Simulation summary

With r2SCAN ΔSCF on r2SCAN+rVV10 geometries, we obtain for a C atom (bonded to 4 F) of intact adsorbed CF4 on fluorinated monoclinic HfO2(001), with 7.6 bridging F per nm² (coverage 0.95 per nm²) (remark: its lab check passed, but had no case like this; one of several forms of this termination; the surface is metastable, as it has a lower form) a C 1s binding energy (referenced to the vacuum level of the adsorbate-free surface, calibrated to one measured line) of 301.40 eV. Calculations on the etch step (*Ge)2GeF2 + Cl(g) → (*Ge)GeClF2 + *Ge• (Cl• breaking the Ge-Ge back bond; once the site has reacted with 1 F2) on Ge(100)(2×1)-F, one F atop each dimer atom (1.28 nm^2 surface supercell) with HSE06-D3(BJ)//r2SCAN+rVV10 (remark: not checked against measurements; its electronic state is in doubt; without the halogen atom's spin-orbit coupling) yield a reaction energy with the separated reactants as the zero of energy of -1.63 eV. Calculations on Ni3Sn4 (C2/m, #12) ((100)-oriented single crystal, current in the (100) plane at 90° to [010], completely diffuse boundary scattering at the surfaces) with r2SCAN + a Boltzmann size-effect model (remark: not checked against measurements; its bulk resistivity comes from a calculation that missed its lab check) yield a resistivity at 295 K for a film thickness of 5 nm of 23.7 μΩ cm, a resistivity at 295 K for a film thickness of 10 nm of 19.0 μΩ cm and a resistivity at 295 K for a film thickness of 20 nm of 16.5 μΩ cm. With harmonic transition-state theory on RPBE//rev-vdW-DF2, we obtain for the reaction CHCF* → CCF* + H* on Ir(100) a log10 k_f(200 °C) in s⁻¹ of 2.0, a log10 k_f(300 °C) in s⁻¹ of 4.0, a log10 k_f(400 °C) in s⁻¹ of 5.4, a base-10 logarithm of the per-site reverse rate constant in s⁻¹ at 300 °C and unit coverages of 6.9 and a reactive sticking coefficient at 300 °C (log10) of 0.0. Calculations on Mo_3/m-ZrO2(-111) (clean surface) (lowest in energy among the heaped or upright isomers) with r2SCAN+rVV10 yield a closest Mo···Mo contact within the cluster of 2.19 Å, a shortest bond length to surface O of 2.10 Å, a net Bader charge of the cluster of 0.54 e, a sum of the Hirshfeld spin moments of the cluster atoms of 0.2 μ_B and an adhesion energy from a single-point free-cluster reference at the supported geometry (positive if bound) of 4.02 eV. With HSE06, we obtain for a complex of a gallium dopant on a silicon site and a nitrogen dopant on a carbon site (GaSi–NC) in 4H-silicon carbide (P63mc, #186) (energetically preferred configuration in each charge state) (remark: not checked against measurements) a lowest principal elastic dipole moment at charge 0 (positive sign: defect expands the lattice) of 2.1 eV, a middle principal value of the elastic dipole tensor P_ij at q = 0 (positive = expands the crystal) of 2.1 eV and a largest principal value of the elastic dipole tensor in charge state 0 (positive for lattice expansion) of 2.3 eV. Calculations on an ordered monolayer of the alkyne C8H6 (R-C≡CH → RCC* + ½ H2, R = phenyl) on adsorbate-free RuAl(110) (3.19 × 10¹⁴ molecules/cm², 2 per cell) with optB88-vdW on rev-vdW-DF2 geometries (remark: not checked against measurements; r2SCAN+rVV10's magnetism here may be an artefact; noisy by about 0.05 eV) yield a substrate workfunction (WF) before SAM deposition of 4.92 eV. With harmonic transition-state theory on optB88-vdW//rev-vdW-DF2, we obtain for the surface reaction CH2CCH2_ads → CH2CCH_ads + H_ads on single-crystal Co(0001) (remark: the same calculation in rev-vdW-DF2 missed its lab check on barriers; the program warned about an electronic state; the saddle is mainly another motion than the bond's breaking) a log10 k_f(200 °C) in s⁻¹ of 9.9, a log10 k_f(300 °C) in s⁻¹ of 10.4 and a log10 k_f(400 °C) in s⁻¹ of 10.8. With r2SCAN molecular dynamics, we obtain for a primary knock-on gallium atom in gallium nitride (GaN) (P63mc, #186) (wz, primary knock-on atom with 4 N neighbours, 192 atoms, T = 0 K, launched along [-0.52 1 -0.48 0.13], 41° off a bond, passing 0.5 Å from the Ga atom 3.2 Å downrange) a peak displacement of the struck atom (11.9 eV recoil) of 1.70 Å, a peak displacement of the struck atom (14.3 eV recoil) of 1.85 Å, a peak displacement of the struck atom (17.2 eV recoil) of 2.00 Å, a peak displacement of the struck atom (20.6 eV recoil) of 2.15 Å, a peak displacement of the struck atom (24.8 eV recoil) of 2.33 Å and a peak displacement of the struck atom (29.7 eV recoil) of 2.51 Å. Calculations on a rearranged form of amorphous Al2O3 with OH, after replacing 3.6 OH per nm² by Cl (1.11 nm² cell) with r2SCAN+rVV10 (remark: a rebuilt layer, which a real surface needn't reach; one patch of a glass that a learned potential made) yield a valence band edge of the top half of the slab, referenced to the vacuum level of -7.79 eV and an E_LUMO − E_vac for the upper half of the slab of -3.09 eV. Calculations on interstitial C near the polar-face SiO2/4H-SiC interfaces, model 3 (5.4 Å deep on the 4H-SiC side of interface 2, C-face 4H-SiC(000-1)/SiO2, 1 C + 2 Si bonds at q = +2, 4 Si bonds at q = -2) with HSE06 (remark: one site in one model; the defect moves or rebonds away from this site; its depth differs with its charge; this method missed its lab check; includes rebonding) yield a fixed-geometry -1 → -2 level above the valence-band edge of 4H-SiC of 3.70 eV, a Franck-Condon relaxation energy in charge state -2 after the vertical transition from -1 of 0.72 eV, a fixed-geometry -2 → -1 level above the valence-band edge of 4H-SiC of 2.24 eV, a Franck-Condon relaxation energy in charge state -1 after the vertical transition from -2 of 0.74 eV and a configuration-coordinate difference ΔQ between the -1 and -2 charge states of 9.3 amu^½ Å. Calculations on one impact of a neutral 50 eV Ar atom on dimerized Si(100) (2×1) with a single H chemisorbed on every dimer atom (incident at 55° from the normal, on a line that passes 1.07 Å from H 1.4 Å above the top and 1.85 Å from Si at the top, slab at 0 K, depths below the host's highest atom, negative above it) with r2SCAN molecular dynamics (remark: one trajectory, not a mean) yield a kinetic energy (KE) of the bombarding particle after 0.8 fs of 50.01 eV, a kinetic energy (KE) of the bombarding particle after 5 fs of 49.89 eV, a kinetic energy (KE) of the bombarding particle after 9.2 fs of 49.18 eV, a kinetic energy (KE) of the bombarding particle after 13.5 fs of 47.14 eV, a kinetic energy (KE) of the bombarding particle after 18.2 fs of 44.69 eV and a kinetic energy (KE) of the bombarding particle after 23.1 fs of 42.71 eV. Calculations on an O atom (bonded to 1 H at 0.96 Å and 2 Hf at 2.13 to 2.18 Å; bonded to the added H; 2.3 Å into the amorphous HfO2 from the interface) at an O vacancy with added H (charge +1; 1.7 Å into the amorphous HfO2 from the interface) in a stack of HfO2 on Si(001) with HSE06 ΔSCF (remark: atoms' shifts narrowly missed their lab check; one small model of the interface; atoms move off their sites; the passivant doesn't stay bonded at the defect) yield an O 1s core-level shift relative to the same atom in the defect-free structure of 2.46 eV. With r2SCAN on r2SCAN+rVV10 geometries, we obtain for an O atom (in C2H3O2; bonded to C, and to Si of the surface) of reacted acetic acid (split into C2H3O2 (on Si) and H (on N)) on amorphous Si3N4 with 4.3 F and 4.3 NH per nm² (coverage 0.86 per nm²) (remark: one small patch, and a learned potential made the glass; the surface is metastable, as it has a lower form; other products may be lower) a ground-state q_Bader(O) of -1.38 e, a Bader atomic charge q(O) in the core-hole final state, hole charge counted of -0.80 e and a Bader electrons gained by the adsorbate upon core-hole creation (overestimates the charge transfer) of 0.16. Calculations on the aqueous cleavage of the Si-N bond of Si(OPO(OH)2)(OH)2-NHSiH3 (a cluster model of nitride in phosphoric acid) by HF2⁻ with NH4⁺ (associative route in 1 M pre-associated etchant with 3 extra explicit solvent waters) with LC-ωPBE-D3(BJ)/SMD//B3LYP-D4 (remark: this method missed its lab check; the change with temperature is unreliable; ωB97M-V's Si-N barriers are far below those from measured etch rates) yield a common logarithm of the transition-state theory (TST) rate per bond per second with 1 molar pre-associated etchant at 80 °C of 8.6. With PBEsol ΔSCF on r2SCAN geometries, we obtain for a complex of a nitrogen-on-oxygen antisite defect and a nitrogen-on-oxygen antisite defect (NO–NO) in disilicon dinitride oxide (Si2N2O) (Cmc21, #36) (charge +2, atom: O with 2 Si at 1.63 Å, 3.3 Å from the defect) (remark: such values missed their lab check) a ΔE_B(O 1s) relative to the perfect crystal of 1.12 eV. Calculations on polar orthorhombic (Pca21) HfO2 with Sc on 12.5% of the cation sites and compensating vacancies on 3.12% of the O sites ((111) film at -2% biaxial strain, one quasi-random Hf28Sc4O62 cell, uniform polarization reversal through the tetragonal structure) with HSE06 on r2SCAN+rVV10 geometries (remark: includes an atom's hop to another site; the tetragonal structure is distorted) yield a computed VBM–CBM gap (at the transition state) of 5.53 eV. Calculations on the etch step (*O)SiF3 + HCl(g) → *OH + SiClF3(g) (HCl breaking the last Si-O back bond; once the site has reacted with 2 HF) on amorphous SiO2 with a surface F coverage of 4.1 nm⁻² (scission of the 1.60 Å bond at the Si with starting bonds Si-F 1.56, 1.57, 1.57 Å and Si-O 1.60 Å, in-plane cell area 1.45 nm²) with r2SCAN+rVV10 (remark: one patch of a glass that a learned potential made; one site of one small amorphous model; the surface is metastable, as it has a lower form) yield a length of the newly formed O–H bond in the product of 0.97 Å. With G0W0@ωB97X-D3(BJ)//ωB97X-D3(BJ), we obtain for gaseous SnCl3(StBu) (name: (tert-butanethiolato)trichlorotin) a binding energy of occupied level 1 counted down from the HOMO, degenerate levels counted once of 9.8 eV. Calculations on an O atom (bonded to 3 In; 3.39 Å from the defect) at interstitial H (charge -1; as a hydroxyl; nearest metals In at 2.6 Å, In at 2.6 Å, In at 2.9 Å, In at 3.2 Å and In at 3.5 Å) in amorphous indium gallium oxide with an atomic In:Ga ratio of 3:1 with r2SCAN (remark: not checked against measurements; a learned potential made the glass; metals trap two of the electrons, and in HSE06 such forms are almost never as stable as charge +1; without the cell's charged background, about 0.2 eV higher per unit of positive charge; with the core hole its sign may differ) yield an initial-state O 1s core-level binding energy shift relative to the O average in the defect-free film of -0.28 eV and a defect-induced initial-state shift in the O 1s binding energy of the same atom of 0.18 eV. With r2SCAN, we obtain for an interstitial argon atom (Ar(i)) in ordered Hf0.5Zr0.5O2 (Cmmm, #65) (remark: this charge state isn't settled) a Bader charge of the Ar atom in charge state -2 of -0.13 e. With r2SCAN, we obtain for Ca migration by the vacancy mechanism in RuTi (Pm-3m) (on Ti's site, paired with a vacancy of Ti, rich limits set by the pure elements or spontaneous vacancies, ignoring other compounds) (remark: this method missed its lab check; may not be converged with the cell's size; an upper bound; diffusion in real samples may be far faster) a Ru-rich activation energy for diffusion via equilibrium vacancies of 4.74 eV and a Ti-rich activation energy for diffusion via equilibrium vacancies of 6.43 eV. Calculations on interstitial F beneath the mixed Ru/Si-terminated (110) surface of CsCl-type RuSi (F areal density 1.4 nm⁻², energetically preferred site in the top 2.15 Å of the solid) with rev-vdW-DF2 (remark: a host atom moved far off its site; metastable, as a structure with a displaced host atom lies lower) yield a h_F above the clean-surface top atomic plane of -2.15 Å, a shortest d(F–Si) of 1.64 Å and a Bader net atomic charge Q(F) of -0.90 e. Calculations on a Zn atom (bonded to 4 O; 3.56 Å from the defect) at an O vacancy with one H 2.6 Å away (charge +1; as H on metal; the missing O was bonded to 1 In and 3 Zn; the metals nearest to the vacant site are Zn at 2.4 Å, Zn at 2.6 Å, Zn at 2.7 Å, In at 2.9 Å and Zn at 3.1 Å) in amorphous indium zinc oxide with an atomic In:Zn ratio of 1:5 with LAK on r2SCAN geometries (remark: such values missed their lab check; a learned potential made the glass; includes a lasting rearrangement of the glass) yield a ⁶⁷Zn C_Q of 14.5 MHz.